[r²SCAN] tetragonal MgTi (#129): ρλ product along the least favorable axis = 46.5 ×10⁻¹⁶ Ω m²
[r²SCAN] tetragonal Y₂Ni₄InGa₃ (#115): ρλ product along the least favorable axis = 17.1 ×10⁻¹⁶ Ω m²
[r²SCAN] hexagonal ZrRuSn (#189): ρλ product along the least favorable axis = 119 ×10⁻¹⁶ Ω m²
[r²SCAN] orthorhombic TaCuAl (#38): ρλ product along the least favorable axis = 37.0 ×10⁻¹⁶ Ω m²
[r²SCAN] ZrTa2Tc3 (P4/mmm): ρλ product along the least favorable axis = 15.6 ×10⁻¹⁶ Ω m²
[r²SCAN] ZrAu5 (P-62m): ρλ product along the least favorable axis = 11.8 ×10⁻¹⁶ Ω m²
[r²SCAN] orthorhombic Ca₆Zn₅Ga (#65): ρλ product along the least favorable axis = 14.5 ×10⁻¹⁶ Ω m²
[r²SCAN] trigonal Zr₂NiCu₃Al₂ (#156): ρλ product along the least favorable axis = 50.3 ×10⁻¹⁶ Ω m²